DFT results

1. bare Cu(111), reaction [C4H7O2]* + Hf(NMe2)4 → NMe2* + [C4H7O2]Hf(NMe2)3* (Hf(NMe2)4 = tetrakis(dimethylamido)hafnium) at a full inhibitor layer of butanoic acid (bound by nPrCOOH → C4H7O2* + ½ H2; 6.1 per nm²), 1.48 nm² cell: r2SCAN+rVV10 (remark: not checked against measurements; a surface atom is drawn up, over an unknown barrier; from a constrained structure, not a true saddle) transition-state energy relative to the separated reactants 3.10 eV, activation barrier from the adsorbed state 3.70 eV
2. clean (0001) facet of Ru, reaction Ru(EtCp)2 → C14H17Ru* + H* (by C-H scission; Ru(EtCp)2 = bis(ethylcyclopentadienyl)ruthenium) at a full inhibitor layer of CF3C2H4SH (bound by CF3C2H4SH → C3H4SF3* + ½ H2; 5.7 per nm²), 1.57 nm² cell: rev-vdW-DF2//r2SCAN+rVV10 (remark: not checked against measurements; from a constrained structure, not a true saddle) transition-state energy relative to the separated reactants 6.91 eV, activation barrier from the adsorbed state 7.37 eV, change in transition-state energy on inhibition, inhibited minus uninhibited, most favourable site on each surface 8.75 eV
3. clean (110) facet of W, reaction [C6H5O]* + HfCl4 → Cl* + [C6H5O]HfCl3* at a full inhibitor layer of phenol (bound by phenol → C6H5O* + ½ H2; 2.7 per nm²), 1.48 nm² cell: r2SCAN+rVV10 (remark: not checked against measurements; the top may be a constrained point on the way into the layer) transition-state energy relative to the separated reactants -0.59 eV
4. m-HfO<sub>2</sub>(-111) with surface hydroxyls present as bridging OH (2.3 nm⁻²) and terminal OH (2.3 nm⁻²), reaction O-H* + HfCl4 → O-HfCl3* + HCl at a full inhibitor layer of butanethiol (bound by BuSH + OH* → C4H9S* + H2O; 3.8 per nm²), less one molecule per cell,, 1.31 nm² cell: optB88-vdW//r2SCAN+rVV10 (remark: not checked against measurements; from a constrained structure, not a true saddle) transition-state energy relative to the separated reactants -1.20 eV, activation barrier from the adsorbed state 0.65 eV, change in transition-state energy on inhibition, inhibited minus uninhibited, most favourable site on each surface 0.96 eV
5. TiN (100), bare, reaction MoO2Cl2 → MoO2Cl* + Cl* at a full inhibitor layer of iodoethane (bound by EtI → C2H5* + I*; 1.7 per nm²), less one molecule per cell,, 1.78 nm² cell: r2SCAN+rVV10 (remark: not checked against measurements; an unconfirmed saddle; its electronic state is in doubt) transition-state energy relative to the separated reactants -3.26 eV, activation barrier from the adsorbed state 1.27 eV, change in transition-state energy on inhibition, inhibited minus uninhibited, most favourable site on each surface 0.69 eV